Compound, Symmetry, System, Theory, Remark, Result
Al6As5P(100), C2, 6.0 Å thick, LDA, -, ionization potential (IP) 5.7 eV
BiCoCuIn(110), Pmc2_1, 16.1 Å thick, BEEF-vdW, -, computed band gap 0.0 eV
Cd2S5SeZn4, Cm, -, mBJ, -, computed widest gap in the density of states around EF 1.923 eV; computed energy gap between occupied and unoccupied states 1.923 eV
Mo4Ti7VZr4, C2/m, distant dopant pair, r2SCAN, "doubtful: the cells may differ in a second way, such as a distortion that only some of them made, so their differences needn't come from the stated change", shortest V–V distance 4.594 Å
AlSnTi2, P4/mmm, "hafnium dopant on a titanium site (Hf(Ti)), 1/16 substitution", r2SCAN, -, energy of substitution 0.2 eV
ZrTaCo4, F-43m, "neutral Zr vacancy, 24-atom cell", r2SCAN, -, density of states N(E) averaged over approximately EF ± 0.4 eV 1.036 states/eV per atom; electron spin polarization in an energy window around EF -26.32 %; maximum site-projected spin moment 1.785 μB
MnN, I4/m, "(101) surface, 8.3 Å film", PBEsol, -, computed band gap 0.0 eV
MoN, P31c, "hafnium dopant on a molybdenum site (Hf(Mo)) (site 1 of 2), 1/24 substitution", r2SCAN+SOC, doubtful: it includes the strain energy of another functional's geometry, energy of substitution -2.1 eV
CaO4Rh3, Pm-3n, "neutral calcium-on-rhodium antisite (Ca(Rh)), cell size N_atoms = 32", TM, -, density of states N(E) averaged over approximately EF ± 0.4 eV 0.765 states/eV per atom
Mg2O3Zn(010), Cmmm, 6.4 Å thick, HSE06, -, ionization potential (IP) 5.2 eV
AsHgSbSr2, Cmc2_1, -, PBEsol, -, atomic volume 30 Å3/atom
In2STe, Pmn2_1, "neutral indium-on-tellurium antisite (In(Te)), relative to the pure elements, supercell of 32 atoms", WC, doubtful: it includes the strain energy of another functional's geometry, formation energy E_f 1.6 eV